Simulation summary

Compound  Case  Functional  Remark  Thermochemical threshold energy at 0 K [eV]
Cl-loss channel forming OsOCl3⁻ in DEA to gaseous OsOCl4  -  CCSD(T)//ωB97X-D3(BJ)  not checked against measurements; some of this molecule's thresholds have a large triples correction  -0.97
gas-phase ion-pair formation e⁻ + BMe3(thf) → BMe2(thf)⁺ + CH3⁻ + e⁻  thf: tetrahydrofuran  B2GP-PLYP-D3(BJ)//ωB97X-D3(BJ)  not checked against measurements  7.96
gas-phase electron-impact loss of the hmds ligand as a rearranged cation from GeH3(hmds), leaving neutral GeH3 with 2 e⁻ in the final state  hmds: bis(trimethylsilyl)amido  PBE0-D3(BJ)//ωB97X-D3(BJ)  not checked against measurements  9.28
the gas-phase dissociative ionization e⁻ + TeMe(OSiMe3) → Te(OSiMe3) + CH3⁺ + 2 e⁻  -  PBE0-D3(BJ)//ωB97X-D3(BJ)  not checked against measurements  12.21